{"compound": "B20 PtAl", "space_group": "P213", "system": "Ga substituting for Al, 1 in 16", "method": "PBE", "substitution energy [eV]": 0.84}
{"compound": "rhombohedral InGaZnO4", "space_group": "R3m", "system": "Sb incorporated on the Zn sublattice (Sb_Zn), 1/4 substitution", "method": "LDA", "remark": "doubtful: it includes the strain energy of another functional's geometry", "substitution energy [eV]": 3.22}
{"compound": "cubic TiNbCo4", "space_group": "F-43m", "system": "Sn incorporated on the Nb sublattice (Sn_Nb), 1/4 substitution", "method": "SevenNet-l3i5 (machine-learned potential)", "substitution energy [eV]": 0.25}
{"compound": "TaSe2", "space_group": "P63/mmc", "system": "Bi substituting for Ta, 1 in 8", "method": "MACE-MPA-0 (machine-learned potential)", "remark": "doubtful: it includes the strain energy of another functional's geometry", "substitution energy [eV]": 3.21}
{"compound": "monoclinic Ge3Si5", "space_group": "Pm", "system": "Sb incorporated on the Ge sublattice (Sb_Ge) (site 2 of 3), 1/12 substitution", "method": "MACE-MPA-0 (machine-learned potential)", "substitution energy [eV]": 0.46}
{"compound": "1T-TiSe2", "space_group": "P-3m1", "system": "Nb substituting for Ti, under -3.6% of biaxial strain in the (0001) plane, 1 in 9", "method": "LDA", "remark": "doubtful: it includes the strain energy of another functional's geometry", "substitution energy [eV]": 0.86}
{"compound": "GeSi2N4", "space_group": "Cc", "system": "Ga substituting for Ge, 1 in 4", "method": "PET-OMat-S (machine-learned potential)", "substitution energy [eV]": 0.38}
{"compound": "Na2Ta4O11", "space_group": "R-3c", "system": "Ag substituting for Na, 1 in 4", "method": "PBEsol", "substitution energy [eV]": 3.53}
{"compound": "2H-AlN", "system": "C incorporated on the N sublattice (C_N), 1/18 substitution", "method": "PBEsol", "substitution energy [eV]": 5.11}
{"compound": "GaSb-I", "system": "Pb incorporated on the Ga sublattice (Pb_Ga), 1/16 substitution", "method": "PBE+D3(BJ)", "remark": "doubtful: it includes the strain energy of another functional's geometry", "substitution energy [eV]": 0.94}
{"compound": "monoclinic In2Ga4PSb5", "space_group": "Pm", "system": "Cd incorporated on the In sublattice (Cd_In) (next to 4 Sb), 1/4 substitution", "method": "SevenNet-0 (machine-learned potential)", "substitution energy [eV]": 0.06}
{"compound": "hexagonal Ta3NbC4", "space_group": "P-6m2", "system": "Cl incorporated on the C sublattice (Cl_C) (next to 5 Ta), 1/16 substitution", "method": "LDA", "remark": "doubtful: it includes the strain energy of another functional's geometry", "substitution energy [eV]": 2.63}
{"compound": "orthorhombic ZrTiPt2Si2", "space_group": "Pmn21", "system": "Ge incorporated on the Si sublattice (Ge_Si) (next to 4 Pt, 3 Ti and 2 Zr), 1/8 substitution", "method": "PET-OMat-S (machine-learned potential)", "substitution energy [eV]": 0.59}
{"compound": "antiperovskite Li3OCl", "system": "Se incorporated on the Cl sublattice (Se_Cl), 1/8 substitution", "method": "PBEsol", "substitution energy [eV]": 2.84}
{"compound": "trigonal Ga4N3P", "space_group": "P3m1", "system": "Zn incorporated on the Ga sublattice (Zn_Ga) (site 2 of 4), 1/16 substitution", "method": "r2SCAN", "substitution energy [eV]": 0.04}
{"compound": "trigonal Ti3VAl2C2", "space_group": "P3m1", "system": "Ta incorporated on the Ti sublattice (Ta_Ti) (site 3 of 3), 1/12 substitution", "method": "PBEsol", "substitution energy [eV]": 0.28}
{"compound": "Hf3Se5S", "system": "Te incorporated on the S sublattice (Te_S) in a sheet, 1/4 substitution", "method": "r2SCAN", "substitution energy [eV]": 1.30}
{"compound": "tetragonal Rb2ClI", "space_group": "P4/mmm", "system": "Se incorporated on the Cl sublattice (Se_Cl), 1/8 substitution", "method": "PBEsol", "substitution energy [eV]": 3.02}
{"compound": "Hf2TiVO8", "space_group": "Pm", "system": "F substituting for O (site 3 of 8), 1 in 16", "method": "WC", "remark": "doubtful: it includes the strain energy of another functional's geometry", "substitution energy [eV]": 0.13}
{"compound": "trigonal In3GaN4", "space_group": "P3m1", "system": "Sn incorporated on the Ga sublattice (Sn_Ga), 1/4 substitution", "method": "PBEsol", "substitution energy [eV]": 1.05}
{"compound": "hexagonal WMoS4", "space_group": "P-6m2", "system": "As incorporated on the S sublattice (As_S) (next to 3 W), 1/16 substitution", "method": "SevenNet-l3i5 (machine-learned potential)", "remark": "doubtful: it includes the strain energy of another functional's geometry", "substitution energy [eV]": 1.51}
{"compound": "L12 AuCu3", "space_group": "Pm-3m", "system": "Hg incorporated on the Au sublattice (Hg_Au), 1/8 substitution", "method": "PET-OMat-S (machine-learned potential)", "substitution energy [eV]": 0.78}
{"compound": "trigonal Ga3AlN3P", "space_group": "P3m1", "system": "C incorporated on the N sublattice (C_N) (next to 1 Al and 3 Ga), 1/12 substitution", "method": "PBEsol", "substitution energy [eV]": 1.96}
{"compound": "MoSi2-type Hf2Cu", "space_group": "I4/mmm", "system": "Ni substituting for Cu, under -0.8% of biaxial strain in the (001) plane, 1 in 9", "method": "PBEsol", "substitution energy [eV]": -0.52}